Computed values

| Compound | Case | Theory | Remark | Smallest bonded Co–Co distance [Å] | Largest bond length d(Co–Co) [Å] | Closest Co–C contact distance to the adsorbate [Å] | Maximum bond length r_max(Co–C_ads) [Å] |
|---|---|---|---|---|---|---|---|
| bare Co(0001) | surface Co atom (bonded to 9 Co, and to 2 C of the adsorbate; 0.2 Å above the adsorbate-free surface's top heavy atom) beside the adsorbed product of the step ZnEt2 → ZnEt* + Et*, coverage 1.19 per nm² | r2SCAN+rVV10 | the product may have lower forms | 2.48 | 2.51 | 2.17 | 2.36 |